First-principles data

When LiCaScF6 (P3) is calculated with hybrid DFT (HSE06), the formation energy from the elements is -3.8 eV atom⁻¹.

When BaRhCoSb2 (I-4m2) is calculated with DFT (PBEsol), the formation energy from the elements is -0.5 eV atom⁻¹.

We ran DFT (r2SCAN) on CdPtAl5 (P4/mmm) and found that its formation energy from the elements is -0.3 eV atom⁻¹.

We ran hybrid DFT (HSE06) on Ga2AlN2P (P3m1) (remark: doubtful: it includes the strain energy of another functional's geometry) and found that its formation energy from the elements is -0.5 eV atom⁻¹.

We ran r2SCAN+D4 on Lu2TeSeH2 (P-6m2) (1 + 1 superlattice) and found that its formation energy from the elements is -1.4 eV atom⁻¹.

We ran DFT (PBEsol) on MgHg₂ZnTe₄ (#156) and found that its formation energy from the elements is -0.4 eV atom⁻¹.

When InGaAl₂N₄ (#8) is calculated with WC, the formation energy from the elements is -1.0 eV atom⁻¹.

When NaAgCaSnS₄ (#82) is calculated with MACE-MPA-0 (machine-learned potential), the formation energy from the elements is -0.9 eV atom⁻¹.

We ran HSE06+D3(BJ) on In₃GaSe₃S (#8) and found that its formation energy from the elements is -0.6 eV atom⁻¹.

We ran PET-MAD-S 1.6+D3(BJ) (machine-learned potential) on Zn₂AgInTe₄ (#121) and found that its formation energy from the elements is -0.4 eV atom⁻¹.

We ran MACE-MPA-0 (machine-learned potential) on Na₂Pd₃Se₄ (#69) and found that its formation energy from the elements is -0.6 eV atom⁻¹.

We ran optB88-vdW on Ti₅Pt₃ (#65) and found that its formation energy from the elements is -0.7 eV atom⁻¹.

When Ag₂ZnSiS₂TeSe (#8) is calculated with hybrid DFT (HSE06), the formation energy from the elements is -0.5 eV atom⁻¹.

We ran DFT (r2SCAN) on Ca₂RuN₂ (#139) and found that its formation energy from the elements is -0.7 eV atom⁻¹.

We ran AM05 on KAuCl₂ (#194) and found that its formation energy from the elements is -1.1 eV atom⁻¹.

When Ta₁₀SiGe (#12) is calculated with PET-OMat-S (machine-learned potential), the formation energy from the elements is -0.1 eV atom⁻¹.

We ran MACE-MPA-0 (machine-learned potential) on TaNi₄Cu (#216) and found that its formation energy from the elements is -0.2 eV atom⁻¹.

We ran PET-OMat-S (machine-learned potential) on AgCuSb2 (Amm2) and found that its formation energy from the elements is 0.1 eV atom⁻¹.

When Pb₃SnSe₄ (#166) is calculated with DFT (PBEsol), the formation energy from the elements is -0.5 eV atom⁻¹.

When CaSr₃S₄ (#123) is calculated with WC (remark: doubtful: it includes the strain energy of another functional's geometry), the formation energy from the elements is -2.3 eV atom⁻¹.

When TiW₂Al₂ (#127) is calculated with MACE-MPA-0 (machine-learned potential), the formation energy from the elements is 0.0 eV atom⁻¹.

When CsInSe₂ (#119) is calculated with MACE-MPA-0 (machine-learned potential), the formation energy from the elements is -0.9 eV atom⁻¹.

When Sc₂ZrTiAg₈ (#139) is calculated with AM05 (remark: doubtful: it includes the strain energy of another functional's geometry), the formation energy from the elements is -0.2 eV atom⁻¹.

When V₄Fe₅CoAl₂ (#139) is calculated with MACE-MPA-0 (machine-learned potential), the formation energy from the elements is -0.3 eV atom⁻¹.

When ZrAg5 (P-62m) is calculated with DFT (r2SCAN), the formation energy from the elements is 0.0 eV atom⁻¹.

We ran DFT-LDA on LiGeNO (Pmmn) (remark: doubtful: it includes the strain energy of another functional's geometry) and found that its formation energy from the elements is -1.3 eV atom⁻¹.

When Mo3WN8 (P-6m2) is calculated with RPA@r2SCAN, the formation energy from the elements is -0.2 eV atom⁻¹.

When CaSnS₂ (#123) is calculated with hybrid DFT (HSE06), the formation energy from the elements is -1.3 eV atom⁻¹.

When CaHfGeO₅ (#15) is calculated with hybrid DFT (HSE06), the formation energy from the elements is -2.9 eV atom⁻¹.

We ran DFT (r2SCAN) on BiRhBr₆ (#5) (remark: doubtful: it includes the strain energy of another functional's geometry) and found that its formation energy from the elements is -0.8 eV atom⁻¹.

We ran r2SCAN+SOC on AuAgBr₆ (#149) and found that its formation energy from the elements is -0.3 eV atom⁻¹.

We ran LAK on W8Al3B (P422) (remark: doubtful: it includes the strain energy of another functional's geometry) and found that its formation energy from the elements is 0.1 eV atom⁻¹.